DFT results

r²SCAN predicts that Cu at the coincidence-site-lattice interface Ru(0001)/β-Si₃N₄(0001) (one solute atom per 1.58 nm², matched at 25:3 surface cells, rotated by 30°, Si3N4 strained by 2.6% and 2.6%) (remark: not checked against measurements; an idealized interface, with no sites tried inside the Si3N4) has a min E_seg vs. substitutional solute in bulk Ru (E_seg < 0: segregation favored) of -0.96 eV.
r²SCAN gives interfacial Co at coincident Ru(0001)/low-quartz SiO₂(0001) (O-terminated) (substituting on the most compressed Ru site, one solute atom per 0.82 nm², matched at 13:4 surface cells, rotated by 13.9°, SiO2 strained by -0.9% and -0.9%) (remark: not checked against measurements; an idealized interface, with no sites tried inside the SiO2) an E_seg vs. substitutional solute in bulk Ru (E_seg < 0: segregation favored) of -0.38 eV.
r²SCAN predicts that P at the Σ13 (314̄0)[0001] STGB in hcp Ru (substituting for Ru 0.9 Å from the boundary plane, one solute atom per 0.83 nm²) (remark: this method missed its lab check) has an E_seg vs. substitutional solute in bulk Ru (E_seg < 0: segregation favored) of -0.92 eV.
PBEsol predicts that Cu at the coincidence-site interface formed by Ru(0001) and 3C-SiC(111) with Si termination (one solute atom per 0.76 nm², matched at 4:3 surface cells, rotated by 30°, SiC strained by 1.4% and 1.4%) (remark: not checked against measurements; an idealized interface, with no sites tried inside the SiC) has a min E_seg vs. substitutional solute in bulk Ru (E_seg < 0: segregation favored) of -0.78 eV.
r²SCAN gives Mo at the Ru/TiN coincidence phase boundary, (0001) plane of Ru against the N-terminated (111) plane of TiN (substituting on the most compressed Ru site, one solute atom per 1.01 nm², matched at 16:13 surface cells, rotated by 13.9°, TiN strained by 0.3% and 0.3%) (remark: not checked against measurements; an idealized interface, with no sites tried inside the TiN) an E_seg vs. substitutional solute in bulk Ru (E_seg < 0: segregation favored) of -0.98 eV.
RPBE predicts that W impurity at the coincidence-matched Ru(0001)/Ta(110) (bcc) heterointerface (one solute atom per 0.76 nm², matched at 6:5 surface cells, rotated by 19.5°, Ta strained by 0.2% and -1.8%) (remark: not checked against measurements; an idealized interface, with no sites tried inside the Ta) has a min E_seg vs. substitutional solute in bulk Ru (E_seg < 0: segregation favored) of -0.10 eV.
PBEsol gives Cu at the coincidence interface of Ru(0001) with N-terminated WC-type TaN(0001) (one solute atom per 1.01 nm², matched at 16:13 surface cells, rotated by 13.9°, TaN strained by 2.2% and 2.2%) (remark: not checked against measurements; an idealized interface, with no sites tried inside the TaN) a min E_seg vs. substitutional solute in bulk Ru (E_seg < 0: segregation favored) of -0.86 eV.
r²SCAN predicts that W at the coincidence interface of Ru(0001) with Ti(0001) (one solute atom per 1.01 nm², matched at 16:13 surface cells, rotated by 13.9°, Ti strained by 2.2% and 2.2%) (remark: not checked against measurements; an idealized interface, with no sites tried inside the Ti) has a min E_seg vs. substitutional solute in bulk Ru (E_seg < 0: segregation favored) of -0.12 eV.
RPBE predicts that Ti at the coincidence interface of Ru(0001) with Al-terminated α-Al2O3(0001) (one solute atom per 0.76 nm², matched at 3:1 surface cells, rotated by 30°, Al2O3 strained by -1.6% and -1.6%) (remark: not checked against measurements; an idealized interface, with no sites tried inside the Al2O3; the cell's two interfaces act on each other across the thin layer) has a min E_seg vs. substitutional solute in bulk Ru (E_seg < 0: segregation favored) of -0.62 eV.